Calculated properties

Calculations on MgHf2Ni4Al (space group P312) with GAM (remark: doubtful: it includes the strain energy of another functional's geometry) yield an enthalpy of formation of -0.27 eV atom⁻¹.